DFT results

gas-phase dissociative ionization e⁻ + Ta(NtBu)(NMe2)2 → Ta(NtBu)(NMe2)⁺ + NMe2 + 2 e⁻
functional: PBE0-D3(BJ)//ωB97X-D3(BJ)
remark: not checked against measurements
reaction threshold energy from thermochemistry at 0 K: 9.80 eV

gas-phase dissociative ionization e⁻ + nBuNH2 → CH3CH2CH2CH2NH⁺ (rearranged) + H + 2 e⁻, parent molecule: butylamine
functional: ωB97M-V//ωB97X-D3(BJ)
reaction threshold energy from thermochemistry at 0 K: 9.30 eV

gas-phase ion-pair formation e⁻ + SiCpCl3 → SiCl3⁻ + Cp⁺ + e⁻
functional: r2SCAN-D4//ωB97X-D3(BJ)
remark: not checked against measurements
reaction threshold energy from thermochemistry at 0 K: 8.40 eV

the gas-phase dissociative electron attachment e⁻ + AlEt2Cl → AlEt2 + Cl⁻
functional: CCSD(T)//ωB97X-D3(BJ)
remark: not checked against measurements
reaction threshold energy from thermochemistry at 0 K: 1.75 eV

gas-phase ion-pair formation e⁻ + EtC≡CEt → CH3CH2CCCH2CH2⁺ (rearranged) + H⁻ + e⁻, parent molecule: 3-hexyne
functional: r2SCAN-D4//ωB97X-D3(BJ)
remark: not checked against measurements
reaction threshold energy from thermochemistry at 0 K: 9.83 eV

gas-phase dissociative ionization e⁻ + Co(allyl)(CO) → Co(CO) + allyl⁺ + 2 e⁻
functional: ωB97M-V//ωB97X-D3(BJ)
remark: not checked against measurements; spin-contaminated
reaction threshold energy from thermochemistry at 0 K: 10.66 eV

the gas-phase dissociative ionization e⁻ + POCl → PCl⁺ + O + 2 e⁻
functional: B2GP-PLYP-D3(BJ)//ωB97X-D3(BJ)
remark: not checked against measurements
reaction threshold energy from thermochemistry at 0 K: 15.58 eV

gas-phase dissociative ionization e⁻ + SnMeBr → SnMe⁺ + Br + 2 e⁻
functional: B2GP-PLYP-D3(BJ)//ωB97X-D3(BJ)
remark: not checked against measurements
reaction threshold energy from thermochemistry at 0 K: 10.19 eV

gas-phase electron-impact dissociative ionization e + OsOF → OsF⁺ + O + 2e
functional: CCSD(T)//ωB97X-D3(BJ)
remark: not checked against measurements; a large triples correction
reaction threshold energy from thermochemistry at 0 K: 14.96 eV

gas-phase ion-pair formation e⁻ + InCl2(NMe2) → InCl(NMe2)⁺ (as loosely held pieces) + Cl⁻ + e⁻
functional: CCSD(T)//ωB97X-D3(BJ)
remark: not checked against measurements
reaction threshold energy from thermochemistry at 0 K: 5.48 eV

reaction AsOBr(g) + e⁻ → AsO⁻(g) + Br(g)
functional: PBE0-D3(BJ)//ωB97X-D3(BJ)
remark: not checked against measurements
reaction threshold energy from thermochemistry at 0 K: 1.52 eV

the gas-phase ion-pair formation e⁻ + WS3 → WS2⁺ + S⁻ + e⁻
functional: r2SCAN-D4//ωB97X-D3(BJ)
remark: not checked against measurements
reaction threshold energy from thermochemistry at 0 K: 10.81 eV

gas-phase electron-impact dissociative ionization e + XeF2 → XeF⁺ + F + 2e
functional: CCSD(T)//ωB97X-D3(BJ)
remark: not checked against measurements
reaction threshold energy from thermochemistry at 0 K: 12.79 eV

gas-phase electron-impact dissociative ionization e + AsCl2 → AsCl⁺ + Cl + 2e
functional: r2SCAN-D4//ωB97X-D3(BJ)
remark: not checked against measurements
reaction threshold energy from thermochemistry at 0 K: 12.29 eV

dissociative (e,2e) reaction of gas-phase PF4 leading to neutral PF3 and the F⁺ ion
functional: B2GP-PLYP-D3(BJ)//ωB97X-D3(BJ)
remark: not checked against measurements
reaction threshold energy from thermochemistry at 0 K: 19.73 eV

the gas-phase ion-pair formation e⁻ + WOCl4(NCMe) → WOCl3(NCMe)⁺ + Cl⁻ + e⁻, NCMe: acetonitrile
functional: PBE0-D3(BJ)//ωB97X-D3(BJ)
remark: not checked against measurements
reaction threshold energy from thermochemistry at 0 K: 6.45 eV

Co(O2CH) + rearranged O2CH⁺ + 2e⁻ channel in the electron ionization of gas-phase Co(O2CH)2
functional: r2SCAN-D4//ωB97X-D3(BJ)
remark: not checked against measurements
reaction threshold energy from thermochemistry at 0 K: 12.40 eV

the gas-phase dissociative ionization e⁻ + MoCp2(OMe) → MoCp(OMe)⁺ + Cp + 2 e⁻
functional: PBE0-D3(BJ)//ωB97X-D3(BJ)
remark: not checked against measurements
reaction threshold energy from thermochemistry at 0 K: 8.99 eV

the gas-phase dissociative ionization e⁻ + NMe3 → NMe2⁺ + CH3 + 2 e⁻, parent molecule: trimethylamine
functional: B2GP-PLYP-D3(BJ)//ωB97X-D3(BJ)
remark: this method's mean absolute error is over its lab check's limit; a ground state's spin is unsure; the ion is taken intact, though it has a lower isomer
reaction threshold energy from thermochemistry at 0 K: 12.01 eV

gas-phase reaction e + AlH2(PH3) → PH3⁺ + AlH2 + 2e
functional: r2SCAN-D4//ωB97X-D3(BJ)
remark: not checked against measurements
reaction threshold energy from thermochemistry at 0 K: 10.37 eV

gas-phase dissociative ionization e⁻ + Mo(EtCp)H2 → Mo(EtCp)H + H⁺ + 2 e⁻
functional: ωB97M-V//ωB97X-D3(BJ)
remark: not checked against measurements; a ground state's spin is unsure
reaction threshold energy from thermochemistry at 0 K: 16.30 eV

the gas-phase ion-pair formation e⁻ + CoCl2(SMe2) → CoCl(SMe2)⁺ + Cl⁻ + e⁻
functional: B2GP-PLYP-D3(BJ)//ωB97X-D3(BJ)
remark: not checked against measurements
reaction threshold energy from thermochemistry at 0 K: 7.32 eV

Cl atom elimination upon electron attachment to isolated YCl3(PH3) yielding YCl2(PH3)⁻ as fragments held weakly together
functional: B2GP-PLYP-D3(BJ)//ωB97X-D3(BJ)
remark: not checked against measurements; a ground state's spin is unsure
reaction threshold energy from thermochemistry at 0 K: 4.59 eV

gas-phase dissociative ionization e⁻ + SnEt2 → SnEt + C2H5⁺ + 2 e⁻
functional: B2GP-PLYP-D3(BJ)//ωB97X-D3(BJ)
remark: not checked against measurements
reaction threshold energy from thermochemistry at 0 K: 10.22 eV